First-principles data

Li2MnO2 [P-3m1] by r2SCAN+U => heat of formation -2.00 eV/atom
Sc8ZrN6 [No. 12] by DFT-r2SCAN => heat of formation -1.71 eV/atom
Ti3Si [P63/mmc], dilute In solute by DFT-r2SCAN => solution energy of In -0.70 eV, E_sol(In) at the solubility limit 0.08 eV, In solute misfit volume ΔV 9.9 Å^3
TmCuW2O8 [No. 13] by DFT-HSE06 (remark: 4f levels left out) => theoretical smallest direct gap 2.24 eV, theoretical band gap including spin-orbit coupling 2.01 eV